Computed values

NaDySe2 (space group R-3m) by r2SCAN+rVV10 -> Na root mean square displacement (1D RMSD) at 298 K 0.134 angstrom, Dy root mean square displacement (1D RMSD) at 298 K 0.091 angstrom, Se root mean square displacement (1D RMSD) at 298 K 0.092 angstrom
cryolite-type sodium hexafluorovanadate(III) by r2SCAN+U -> Na root mean square displacement (1D RMSD) at 298 K 0.129 angstrom, V root mean square displacement (1D RMSD) at 298 K 0.087 angstrom, F root mean square displacement (1D RMSD) at 298 K 0.130 angstrom
Gd3CCl3 (space group I4132) by DFT (r2SCAN) -> Gd root mean square displacement (1D RMSD) at 298 K 0.081 angstrom, C root mean square displacement (1D RMSD) at 298 K 0.093 angstrom, Cl root mean square displacement (1D RMSD) at 298 K 0.102 angstrom
NaCu2(SeO4)2(OH)2 (space group C2/m) by DFT (r2SCAN) -> Na root mean square displacement (1D RMSD) at 298 K 0.166 angstrom, Cu root mean square displacement (1D RMSD) at 298 K 0.099 angstrom, H root mean square displacement (1D RMSD) at 298 K 0.168 angstrom, Se root mean square displacement (1D RMSD) at 298 K 0.093 angstrom, O root mean square displacement (1D RMSD) at 298 K 0.124 angstrom
C6H12Li2O12S2 (space group P-1) by r2SCAN+rVV10 -> Li root mean square displacement (1D RMSD) at 298 K 0.147 angstrom, H root mean square displacement (1D RMSD) at 298 K 0.187 angstrom, C root mean square displacement (1D RMSD) at 298 K 0.110 angstrom, O root mean square displacement (1D RMSD) at 298 K 0.137 angstrom, S root mean square displacement (1D RMSD) at 298 K 0.107 angstrom
MnSiF6 (space group R-3) by r2SCAN+U -> Mn root mean square displacement (1D RMSD) at 298 K 0.096 angstrom, Si root mean square displacement (1D RMSD) at 298 K 0.085 angstrom, F root mean square displacement (1D RMSD) at 298 K 0.120 angstrom
YCu3V4O12 (space group C2/m) by r2SCAN+U -> Y root mean square displacement (1D RMSD) at 298 K 0.081 angstrom, Cu root mean square displacement (1D RMSD) at 298 K 0.069 angstrom, V root mean square displacement (1D RMSD) at 298 K 0.059 angstrom, O root mean square displacement (1D RMSD) at 298 K 0.073 angstrom
weberite Na2NiInF7 by r2SCAN+U -> Na root mean square displacement (1D RMSD) at 298 K 0.139 angstrom, Ni root mean square displacement (1D RMSD) at 298 K 0.079 angstrom, In root mean square displacement (1D RMSD) at 298 K 0.081 angstrom, F root mean square displacement (1D RMSD) at 298 K 0.119 angstrom
Ca2Zn2As3 (space group C2/m) by DFT (r2SCAN) -> Ca root mean square displacement (1D RMSD) at 298 K 0.102 angstrom, Zn root mean square displacement (1D RMSD) at 298 K 0.106 angstrom, As root mean square displacement (1D RMSD) at 298 K 0.091 angstrom
Ba2LuInSe5 (space group Cmc21) by r2SCAN+rVV10 -> Ba root mean square displacement (1D RMSD) at 298 K 0.107 angstrom, Lu root mean square displacement (1D RMSD) at 298 K 0.098 angstrom, In root mean square displacement (1D RMSD) at 298 K 0.114 angstrom, Se root mean square displacement (1D RMSD) at 298 K 0.105 angstrom
Ba2CaWN4 (space group Fddd) by DFT (r2SCAN) -> Ba root mean square displacement (1D RMSD) at 298 K 0.102 angstrom, Ca root mean square displacement (1D RMSD) at 298 K 0.093 angstrom, W root mean square displacement (1D RMSD) at 298 K 0.071 angstrom, N root mean square displacement (1D RMSD) at 298 K 0.123 angstrom
Ba2CaCuGa2F14 (space group C2/c) by DFT (r2SCAN) -> Ba root mean square displacement (1D RMSD) at 298 K 0.098 angstrom, Ca root mean square displacement (1D RMSD) at 298 K 0.089 angstrom, Cu root mean square displacement (1D RMSD) at 298 K 0.090 angstrom, Ga root mean square displacement (1D RMSD) at 298 K 0.082 angstrom, F root mean square displacement (1D RMSD) at 298 K 0.116 angstrom